Compound, Case, Functional, Remark, Result
amorphous WO3 with 4.1 × 10¹⁴ OH/cm² (model of W native oxide), "reaction [C4H12NSi]H* + Hf(NMe2)4 → [C4H12NSi]Hf(NMe2)3* + HNMe2 (Hf(NMe2)4 = tetrakis(dimethylamido)hafnium) at a full inhibitor layer of bis(dimethylamino)dimethylsilane (bound by SiMe2(NMe2)2 + 2 H* → SiC4H13N* + C2H7N; 2.0 per nm²), less one molecule per cell,, 10 Pa gas pressure, 1.46 nm² cell", transition-state theory on r²SCAN+rVV10, not checked against measurements; one patch of a glass that a learned potential made; with estimated vibrations, "Arrhenius activation energy of the reaction from the adsorbed state at 250 °C 0.80 eV; base-10 logarithm of the Arrhenius A factor for reaction from the adsorbed precursor state in s⁻¹ at 250 °C 11.2; log10(k/s⁻¹) from the adsorbed state at 250 °C 3.5; decadic logarithm of the reverse reaction rate constant, k in s⁻¹, at 250 °C 5.3; E_A (Arrhenius) for volatile product desorption at 250 °C 0.63 eV; log10(A_des / s⁻¹) for the gaseous product at 250 °C 15.5"
pristine Cu(111), "reaction Ru(tmm)(CO)3 → Ru(tmm)(CO)2* + CO* (Ru(tmm)(CO)3 = tricarbonyl(trimethylenemethane)ruthenium) at a full inhibitor layer of pivalic acid (bound by tBuCOOH → C5H9O2* + ½ H2; 3.4 per nm²), 10 Pa gas pressure, 1.48 nm² cell", transition-state theory on optB88-vdW//r²SCAN+rVV10, "not checked against measurements; an unconfirmed saddle; the inhibitors move aside, over an unknown barrier; with estimated vibrations", "Arrhenius activation energy of the reaction from the adsorbed state at 250 °C 2.79 eV; log10(k/s⁻¹) from the adsorbed state at 250 °C -13.8; decadic logarithm of the reverse reaction rate constant, k in s⁻¹, at 250 °C 1.9; log10 of the forward turnover frequency in s⁻¹ at 250 °C, neglecting the reverse reaction -22.5"